Within DFT (r2SCAN), NbO-type tungsten mononitride is found to have a lattice constant a of 4.101 Å.
A substitutional Pd impurity at the Pt site (next to 6 Cu, 2 In and 4 Pt) in Pt$_3$Cu$_2$In (C2/m, no. 12) (1 in 18) was studied in DFT (r2SCAN), where its lattice constant a equals 4.076 Å, its lattice constant b equals 12.18 Å, its lattice constant c equals 7.113 Å, its mean distance from the doped site to its 12 nearest neighbours equals 2.746 Å and its change in volume per atom equals -0.078 %.